{"formula": "Cd2Zn3SSe4", "sg": "R3m, rhombohedral", "case": "(11-20) in-plane biaxial strain of -4.5%", "xc": "r2SCAN meta-GGA", "lowest optical phonon at the zone centre (negative if imaginary) [cm⁻¹]": 23.78}
{"formula": "Al2TeSe4", "sg": "I4/m, tetragonal", "xc": "DFT (PBEsol)", "static permittivity": 17.0}
{"formula": "Al3B4N7", "sg": "R3m, rhombohedral", "case": "pressure: 5 GPa", "xc": "HSE06 hybrid DFT", "calculated band gap [eV]": 4.38}
{"formula": "ZrTi2Os3", "sg": "P-3m1", "xc": "DFT-LDA", "remark": "doubtful: it includes the strain energy of another functional's geometry", "energy of formation [eV per atom]": -0.61}
{"formula": "Sr4La2AlInO2", "sg": "I4/mmm", "case": "on the lattice of Ca4La2AlInO2", "xc": "r2SCAN meta-GGA", "density of states within about 0.2 eV of the Fermi level [states/eV per atom]": 0.277}
{"formula": "WV2S2Se4", "sg": "Cm", "xc": "r2SCAN+D3(BJ)", "volume [Å³ per atom]": 19.3}
{"formula": "NaAsS2", "sg": "R-3m, rhombohedral", "xc": "DFT (PBEsol)", "bulk modulus [GPa]": 54}
{"formula": "TiCuZnIn", "sg": "F-43m, cubic", "xc": "optB88-vdW", "calculated band gap [eV]": 0.00}
{"formula": "Ti2Si5C7", "sg": "R3m, rhombohedral", "xc": "DFT (PBEsol)", "volume [Å³ per atom]": 11.0}
{"formula": "HfMoV4", "sg": "F-43m, cubic", "xc": "DFT-LDA", "density of states within about 0.2 eV of the Fermi level [states/eV per atom]": 1.477}
{"formula": "ScInW2O8", "sg": "P-3m1", "xc": "PET-OMat-S (machine-learned potential)", "volume [Å³ per atom]": 19.0}
{"formula": "Zn3AsCl2I", "sg": "Pm, monoclinic", "xc": "r2SCAN meta-GGA", "density [g/cm³]": 4.078, "mean distance to the nearest neighbour [Å]": 2.403, "lattice constant a [Å]": 6.774, "lattice constant b [Å]": 4.121, "lattice constant c [Å]": 6.862, "β of the conventional cell [°]": 94.71}
{"formula": "F (fluorine)", "sg": "Cmce, orthorhombic", "xc": "DFT-LDA", "remark": "doubtful: it relaxed to a cell whose proportions differ from the given one's by over 8%", "volume [Å³ per atom]": 11.1}
{"formula": "Hg4MgS4Se", "sg": "R3m", "xc": "DFT (PBEsol)", "bulk modulus [GPa]": 57}
{"formula": "Al5P4As", "sg": "I-4m2, tetragonal", "case": "pressure: 3 GPa", "xc": "DD-RSH-CAM", "calculated smallest direct gap [eV]": 2.487}
{"formula": "MgYCu2Si2", "sg": "P-3m1, trigonal", "xc": "SCAN", "density of states within about 0.2 eV of the Fermi level [states/eV per atom]": 0.336}
{"formula": "Pt2CdCu", "sg": "P4/mmm, tetragonal", "xc": "MACE-MPA-0 (machine-learned potential)", "remark": "without LO-TO splitting", "top optical phonon [cm⁻¹]": 197}
{"formula": "MoPt3", "sg": "Pmmn, orthorhombic", "case": "(100) in-plane biaxial strain of +1.6%", "xc": "PET-OMat-S (machine-learned potential)", "energy relative to the unstrained cell [meV/atom]": 10.29, "mean in-plane stress, positive in tension [GPa]": 6.414}
{"formula": "Co2P2SeS", "sg": "P2_1, monoclinic", "xc": "HSE06 hybrid DFT", "energy of mixing from CoPSe and CoPS in the P213 structure [meV/atom]": 14.79}
{"formula": "AgCaAsO4", "sg": "I-4", "xc": "MACE-MPA-0 (machine-learned potential)", "shear modulus (Hill average) [GPa]": 13.19, "Young's modulus (Hill average) [GPa]": 35.66, "elastic constant C11 [GPa]": 53.88, "elastic constant C12 [GPa]": 34.91, "elastic constant C13 [GPa]": 28.43, "elastic constant C33 [GPa]": 69.77}
{"formula": "Fr2AsOCl5", "sg": "I4mm, tetragonal", "xc": "DD-RSH-CAM", "calculated band gap [eV]": 4.46}
{"formula": "BeCdO2", "sg": "P-4m2, tetragonal", "xc": "N12", "remark": "doubtful", "mean electronic relative permittivity": 4.776, "long-wavelength refractive index (mean over directions)": 2.186}
{"formula": "Al5As3Sb2", "sg": "Imm2, orthorhombic", "xc": "PET-MAD-S 1.6 (machine-learned potential)", "remark": "without LO-TO splitting", "top optical phonon [cm⁻¹]": 356}
{"formula": "SrRhGe3", "sg": "I4mm", "case": "at 5 GPa", "xc": "DFT-LDA", "volume [Å³ per atom]": 18.4}